Simulation summary

* rhombohedral AlSr (R-3m, no. 166): r²SCAN+rVV10 avg. Bader charge (Sr) 0.92 e, avg. Bader charge (Al) -0.92 e
* FeRu3 (Pmm2): r2SCAN meta-GGA avg. Bader charge (Fe) 0.45 e, avg. Bader charge (Ru) -0.15 e
* rhombohedral Sc<sub>3</sub>PdO<sub>6</sub> (R-3, no. 148): r2SCAN meta-GGA avg. Bader charge (Pd) 1.24 e, avg. Bader charge (Sc) 2.10 e, avg. Bader charge (O) -1.26 e
* tetragonal SnIn<sub>3</sub>Ag<sub>12</sub> (P4/mmm, no. 123): r2SCAN meta-GGA avg. Bader charge (Ag) -0.13 e, avg. Bader charge (In) 0.44 e, avg. Bader charge (Sn) 0.25 e
* rhombohedral HfP<sub>2</sub>S<sub>6</sub> (R3, no. 146): r²SCAN+rVV10 avg. Bader charge (Hf) 2.23 e, avg. Bader charge (P) 1.31 e, avg. Bader charge (S) -0.81 e
* orthorhombic Ru<sub>5</sub>W (Amm2, no. 38): r2SCAN meta-GGA avg. Bader charge (W) 0.75 e, avg. Bader charge (Ru) -0.15 e
* tetragonal Sr<sub>4</sub>Ba<sub>2</sub>As<sub>3</sub>O<sub>2</sub> (I4/mmm, no. 139): r²SCAN+rVV10 avg. Bader charge (Ba) 1.34 e, avg. Bader charge (Sr) 1.43 e, avg. Bader charge (As) -1.81 e, avg. Bader charge (O) -1.50 e
* double perovskite UCoSr<sub>2</sub>O<sub>6</sub>: r²SCAN+U avg. Bader charge (Sr) 1.63 e, avg. Bader charge (Co) 1.43 e, avg. Bader charge (U) 2.90 e, avg. Bader charge (O) -1.27 e